First-principles data

When tetragonal CaTiPd₂ (P4/mmm) is calculated with r2SCAN, the width of the hyperbolic region is 0.00 eV and the average imaginary part of the interband relative permittivity (800–2500 nm) is 34. When tetragonal LaY₄Au₅ (P4/mmm) is calculated with r2SCAN, the width of the hyperbolic region is 0.00 eV and the average imaginary part of the interband relative permittivity (800–2500 nm) is 32. We ran r2SCAN on orthorhombic ScZrNiCu (Amm2) and found that its width of the hyperbolic region is 0.00 eV and its average imaginary part of the interband relative permittivity (800–2500 nm) is 49. We ran r2SCAN on tetragonal La₂PdPt₄Ge₃ (P4̄m2) and found that its width of the hyperbolic region is 0.00 eV and its average imaginary part of the interband relative permittivity (800–2500 nm) is 28. When orthorhombic NiPd₃Sn₂ (Ibam) is calculated with r2SCAN, the width of the hyperbolic region is 0.00 eV and the average imaginary part of the interband relative permittivity (800–2500 nm) is 52. When tetragonal Mg₅Rh₄Ag (P4/mmm) is calculated with r2SCAN, the width of the hyperbolic region is 0.00 eV and the average imaginary part of the interband relative permittivity (800–2500 nm) is 30. We ran r2SCAN on trigonal Ca₂AuZn₆ (P3̄m1) and found that its width of the hyperbolic region is 0.00 eV and its average imaginary part of the interband relative permittivity (800–2500 nm) is 54. When orthorhombic CaRhSi₂ (Cmcm) is calculated with r2SCAN, the width of the hyperbolic region is 0.00 eV and the average imaginary part of the interband relative permittivity (800–2500 nm) is 22.